Simulation summary

HSE06-D3(BJ)//r2SCAN+rVV10 predicts that the etch step (*O)2SiF2 + Cl2(g) → (*O)SiClF2 + *OCl (Cl2 breaking the Si-O back bond; once the site has reacted with 1 HF) on a-SiO2 with an areal fluorine density of 4.1×10¹⁴ cm⁻² (Si site, starting bonds (Å): F 1.56, F 1.57, O 1.60, O 1.60, cell 1.45 nm²) (remark: r2SCAN+rVV10 missed its lab check on barriers; a lower path may exist; one patch of a glass that a learned potential made; one site of one small amorphous model; the surface is metastable, as it has a lower form) has a reaction barrier with respect to the adsorbed reactant of 3.60 eV, an apparent activation barrier relative to the separated reactants of 3.29 eV, a reverse activation energy of 1.95 eV and an effective barrier, defined as the largest rise from any state to a later state of 3.60 eV.
HSE06 hybrid DFT predicts that an interstitial C defect in the near-interface region of an Al2O3/4H-SiC(0001) stack (1.7 Å into the 4H-SiC from interface 2, the C face, (000-1), of 4H-SiC against Al2O3, bonded to 2 C at charge +2, bonded to 2 C + 1 Si at charge -2) (remark: one site in one model; the defect moves or rebonds away from this site; this method missed its lab check) has a C-13 Fermi contact hyperfine constant A_iso of the most spin-polarized atom, charge state -1 of 80.2 MHz.
ωB97X-D3(BJ) predicts that the gas-phase protolysis TaBr4I + HI → TaBr3I2 + HBr has a bond length r(Ta–Br) (reactant 1, reacting bond) of 2.46 Å, a Mayer bond order of the reacting Ta-Br bond in the first reactant of 1.15, a q(Ta) (Hirshfeld, reactant 1) of 0.45 e, a d(H–I) of the reacting bond in the second reactant of 1.61 Å and a H-I Mayer BO (reacting bond, reactant 2) of 0.99.
r2SCAN ΔSCF gives Cl_S–Ti_Mo in molybdenite (molybdenum disulfide) (P6_3/mmc, No. 194) (2H polytype, at the measured lattice, charge -1, atom: Mo with 5 S at 2.38 to 2.40 Å and 1 Cl at 2.47 Å, 2.5 Å from the defect) (remark: such values missed their lab check, which had only other elements) a ΔBE(Mo 3d) vs. defect-free bulk of -0.40 eV, a Mo 3d initial-state CLS vs. defect-free bulk of -0.36 eV and a final-state contribution to the Mo 3d core-level shift relative to the perfect crystal of -0.04 eV.
HISS gives the point defect As_O in alpha-alumina (R-3c, No. 167) (overall spin moment 0 μB when the defect charge is +1, 1 μB when it is 0) (remark: a lower electronic state was found; other motions may carry the capture; one vibration describes it poorly; such barriers missed their lab check, and real ones can be far lower) a Marcus barrier for valence-band hole capture by the 0 charge state of 0.51 eV.
rev-vdW-DF2 predicts that cyclo[CH2CH2CH2CH2CH2CH2CH2CH]_ads → cyclo[CH2CH2CH2CH2CH2CH2CHCH]_ads + H_ads at the iridium (100) surface (remark: this method missed its lab check) has an ETS − EIS, with the adsorbed reactant as initial state of 0.16 eV.
r2SCAN on r2SCAN+rVV10 geometries gives a freestanding ZrO2 membrane with (001) faces and 6 cation layers, derived from the antipolar orthorhombic Pbca polymorph (indexed with a = 10.1 Å, b = 5.3 Å, c = 5.1 Å, no adsorbates, Al-doped in the second cation layer, 2 Al on Zr sites and 1 O vacancy per 53 Å² cell) (remark: the same calculation in r2SCAN+rVV10 missed its lab check; includes a lasting rearrangement of the host; the doped film is only metastable with the dopants in the middle; includes a rearrangement of a face with the dopants in the middle) an E(Al in the given layer) − E(Al at the film center) of -0.710 eV per Al.
r2SCAN meta-GGA gives Ag on In's site in bixbyite In2O3 (Ia-3) (on the In site with 6 O neighbours at a mean 2.19 Å, net spin 1 μB at charge +1 and 0 μB at charge 0, in a metastable form at charge +1) (remark: such values missed their lab check) a FWHM at 0 K of the luminescence from electron capture by a centre of charge +1 of 0.43 eV.
r2SCAN meta-GGA predicts that Al_Ga–Hf_Ga in beta-gallium oxide (C2/m, No. 12) (q = +1, 6-fold coordinated Ga site, host Ga–O bond lengths 1.94–2.07 Å) has a q_Bader(Ga) for one atom 4.5 Å from the defect center of 2.00 e and a q_Bader(Ga) for one atom 4.7 Å from the defect center of 2.00 e.
PBE0-D3(BJ)/SMD//B3LYP-D4 predicts that Ge(GeH3)3-GeH3 as a germanium cluster model, Ge-Ge bond oxidized by H2O2(aq) with HF(aq) (extra explicit H2O: 3, etchant: 1 M and preassociated, oxidation: single-step) (remark: this method missed its lab check; the change with temperature is unreliable; B3LYP-D4 and ωB97M-V disagree, so the saddle may be misplaced; ωB97M-V's barriers for Ge and SiGe are far above those from measured etch rates) has a base-10 logarithm of the per-bond Eyring rate in s⁻¹ at 80 °C and a pre-associated etchant concentration of 1 mol L⁻¹ of -9.6.
DFT (PBEsol) gives the band of the antisymmetric deformation of CH3 bonded to N (the lower in wavenumber of 2 such; 2 modes per cell) at the reacting site after the step Hf(NMe2)4 → Hf(NMe2)3* + NMe2* on bare Ru(0001) (1.0 nm² cell) (remark: not checked against measurements; the product may have lower forms) an integrated IR absorption intensity per cell, polarised along the surface normal of 0.8 km/mol.
r2SCAN with half a core hole predicts that an O atom (neighbours Ga at 1.81 Å (which has 4 O), Ga at 1.85 Å (3 O), In at 2.24 Å (6 O); 3.26 Å from the defect) at an O vacancy (charge 0; the missing O was bonded to 1 In and 2 Ga; nearest metals Ga at 1.7 Å, Ga at 1.8 Å, In at 2.6 Å, In at 3.2 Å and Zn at 3.5 Å) in amorphous 2:3:1 indium-gallium-zinc oxide (broadened by 1 eV, energy scale aligned to the experimental peak of ZnO) (remark: such values missed their lab check; a learned potential made the glass) has an oxygen K-edge photoabsorption onset (defined by σ reaching 0.25 Mb) of 532.14 eV, a center of mass of the O K-edge XAS spectrum between 528 and 548 eV of 539.03 eV, an E_peak (O K-edge XAS, peak 1 of 3) of 534.6 eV, an energy of the 2nd of 3 peaks in the O K-edge XANES of 538.0 eV and an energy of the 3rd of 3 absorption maxima at the oxygen K edge of 541.9 eV.